{"compound": "BaPd2SnSb", "space_group": "P4/nmm", "system": "(100) surface, 9.3 Å film", "method": "HSE06", "computed band gap [eV]": 0.00}
{"compound": "HfO10Sc4Ti", "space_group": "Cm, #8", "system": "neutral Ti-on-Sc antisite defect (site 2 of 4), 48-site supercell, all Δμ = 0 relative to the elemental phases", "method": "PBEsol", "defect formation energy [eV]": 1.96}
{"compound": "In2MgPo4", "space_group": "I-42m, #121", "method": "HISS", "mean electron mass [m_e]": 0.07}
{"compound": "Hf2S8SnV", "space_group": "P2/m, #10", "system": "isolated sheet, 1 ML", "method": "vdW-DF-C09", "work function [eV]": 6.00}